SrEuAg2Cu2Ge4 (C222)
functional: PBEsol+U+SOC
remark: doubtful: it includes the strain energy of another functional's geometry
E$_{mix}$ (ref. SrAgCuGe$_{2}$ and EuAgCuGe$_{2}$, both I-4m2): -0.299 meV per atom